Computed values

formula	space group	case	method	remark	result	experimental value
Y<sub>3</sub>PdAg<sub>2</sub>	P-3m1, No. 164	-	r²SCAN	-	density of states within about 0.2 eV of the Fermi energy 0.617 states/eV per atom	-
YCo2BGe	I4mm	-	HSE06	-	density of states within about 0.2 eV of the Fermi energy 0.329 states/eV per atom	-
Ru<sub>2</sub>Pt<sub>3</sub>	R-3m, No. 166	-	HSE06	-	density of states within about 0.2 eV of the Fermi energy 0.834 states/eV per atom	-
Hf<sub>5</sub>Mn<sub>4</sub>Ga	P4/mmm, No. 123	(110)-oriented surface, film thickness 4.5 Å	r²SCAN	-	density of states within about 0.2 eV of the Fermi energy 0.921 states/eV per atom; electron spin polarization in an energy window around E<sub>F</sub> -11.43 %; largest single-site spin moment (m<sub>max</sub>) 3.427 Bohr magnetons	-
TiRh5Zn2	I4/mmm	-	HSE06	-	density of states within about 0.2 eV of the Fermi energy 0.354 states/eV per atom	-
CoAl5	P-3m1	-	v2-sregTM	-	density of states within about 0.2 eV of the Fermi energy 0.429 states/eV per atom; electron spin polarization in an energy window around E<sub>F</sub> -22.16 %; largest single-site spin moment (m<sub>max</sub>) 0.726 Bohr magnetons	-
Ga<sub>2</sub>Sn<sub>2</sub>Bi	P4/mbm, No. 127	(100)-oriented surface, film thickness 8.6 Å	HSE06	-	density of states within about 0.2 eV of the Fermi energy 0.375 states/eV per atom	-
TiNbMnRu	F-43m, No. 216	(110)-oriented surface, film thickness 4.3 Å	LDA	-	density of states within about 0.2 eV of the Fermi energy 1.310 states/eV per atom; electron spin polarization in an energy window around E<sub>F</sub> -22.35 %; largest single-site spin moment (m<sub>max</sub>) 2.306 Bohr magnetons	-
FePt<sub>5</sub>	P4/mmm, No. 123	(101)-oriented surface, film thickness 8.0 Å	r²SCAN	-	density of states within about 0.2 eV of the Fermi energy 1.108 states/eV per atom; electron spin polarization in an energy window around E<sub>F</sub> -5.01 %; largest single-site spin moment (m<sub>max</sub>) 3.367 Bohr magnetons	-
TbNiAl<sub>2</sub>	Cmcm, No. 63	(001)-oriented surface, film thickness 10.3 Å	PBEsol	-	density of states within about 0.2 eV of the Fermi energy 2.368 states/eV per atom; electron spin polarization in an energy window around E<sub>F</sub> -66.72 %; largest single-site spin moment (m<sub>max</sub>) 5.909 Bohr magnetons	-
Co	P6/mmm, No. 191	-	PBEsol	-	density of states within about 0.2 eV of the Fermi energy 0.720 states/eV per atom; mean carrier speed at the Fermi energy 3.543 10⁵ m/s; electron spin polarization in an energy window around E<sub>F</sub> -51.94 %; largest single-site spin moment (m<sub>max</sub>) 1.703 Bohr magnetons	Co (phase not stated): ordered moment = 1.71 μB (for Co, spin moment, 3d plus 4s, neutron diffraction)
LaZnSi	P6<sub>3</sub>/mmc, No. 194	(11-20)-oriented surface, film thickness 8.3 Å	BLYP	-	density of states within about 0.2 eV of the Fermi energy 0.686 states/eV per atom	-
Ag8Sb	I4/mmm	(110) surface, 12.3 Å film	r²SCAN	-	density of states within about 0.2 eV of the Fermi energy 0.309 states/eV per atom	-
Ag<sub>3</sub>ZnIn<sub>8</sub>	Pm-3m, No. 221	(111)-oriented surface, film thickness 7.5 Å	PBEsol	doubtful	density of states within about 0.2 eV of the Fermi energy 0.372 states/eV per atom	-
BaIrNiCu	R3m	(11-20) surface, 8.4 Å film	PBEsol	-	density of states within about 0.2 eV of the Fermi energy 1.111 states/eV per atom	-
La<sub>2</sub>PtPd	R-3m, No. 166	(11-20)-oriented surface, film thickness 8.4 Å	HSE06	-	density of states within about 0.2 eV of the Fermi energy 0.550 states/eV per atom	-
Sc3AgIn2	P4/mmm	(110) surface, 4.7 Å film	PBEsol	-	density of states within about 0.2 eV of the Fermi energy 1.248 states/eV per atom	-
LaAuZn<sub>2</sub>Si	Imm2, No. 44	-	BEEF-vdW	-	density of states within about 0.2 eV of the Fermi energy 0.365 states/eV per atom	-
Mg<sub>7</sub>Sn	I4/mmm, No. 139	(100)-oriented surface, film thickness 8.9 Å	BEEF-vdW	doubtful	density of states within about 0.2 eV of the Fermi energy 0.441 states/eV per atom	-
NiAgCu5	R3m	(11-20) surface, 3.9 Å film	PBEsol	doubtful	density of states within about 0.2 eV of the Fermi energy 0.507 states/eV per atom; electron spin polarization in an energy window around E<sub>F</sub> -35.25 %	-
Ca2RuGa3	P63/mmc	(10-10) surface, 4.7 Å film	MS-B86bl	-	density of states within about 0.2 eV of the Fermi energy 0.731 states/eV per atom	-
ScIn<sub>2</sub>Se<sub>4</sub>	R-3m, No. 166	sheet, 2-layer stack	LDA	-	density of states within about 0.2 eV of the Fermi energy 0.532 states/eV per atom	-
ScHfCu	I4mm	(110) surface, 6.7 Å film	r2SCAN+SOC	-	density of states within about 0.2 eV of the Fermi energy 1.063 states/eV per atom	-
Sc<sub>4</sub>Rh<sub>2</sub>Ga	R-3m, No. 166	(0001)-oriented surface, film thickness 14.5 Å	HSE06	-	density of states within about 0.2 eV of the Fermi energy 0.396 states/eV per atom	-
Nb<sub>4</sub>VIr<sub>5</sub>	P4/mmm, No. 123	(110)-oriented surface, film thickness 8.0 Å	r²SCAN	-	density of states within about 0.2 eV of the Fermi energy 1.035 states/eV per atom	-
Mo6Cr7	R-3m	(10-11) surface, 12.3 Å film	r²SCAN	-	density of states within about 0.2 eV of the Fermi energy 1.025 states/eV per atom	-
ZrNiCuAl	F-43m, No. 216	-	PBEsol	-	density of states within about 0.2 eV of the Fermi energy 0.447 states/eV per atom; mean carrier speed at the Fermi energy 3.768 10⁵ m/s; modulus of rigidity (Hill average) 51.73 GPa; Hill Young's modulus E<sub>H</sub> 139.7 GPa; C<sub>11</sub> 206.7 GPa; C<sub>12</sub> 129.2 GPa	-
La<sub>3</sub>IrPt<sub>2</sub>	C2/m, No. 12	(100)-oriented surface, film thickness 13.7 Å	r²SCAN	-	density of states within about 0.2 eV of the Fermi energy 0.644 states/eV per atom	-
FeCo<sub>4</sub>Ni<sub>3</sub>	R3m, No. 160	(11-20)-oriented surface, film thickness 4.9 Å	PBEsol	-	density of states within about 0.2 eV of the Fermi energy 1.226 states/eV per atom; electron spin polarization in an energy window around E<sub>F</sub> -72.59 %; largest single-site spin moment (m<sub>max</sub>) 2.958 Bohr magnetons	-
TaPtS<sub>2</sub>Se<sub>2</sub>	Cm, No. 8	sheet, 3-layer stack	r2SCAN+D3(BJ)	-	density of states within about 0.2 eV of the Fermi energy 0.582 states/eV per atom	-
TaMoN	P4/nmm, No. 129	(101)-oriented surface, film thickness 8.6 Å	r²SCAN	-	density of states within about 0.2 eV of the Fermi energy 0.487 states/eV per atom	-
Mg<sub>6</sub>AuGa	-	(100) film, ~7 Å thick ({110} of the parent tetragonal lattice), outermost Mg replaced by Li	PBEsol	-	density of states within about 0.2 eV of the Fermi energy 0.510 states/eV per atom	-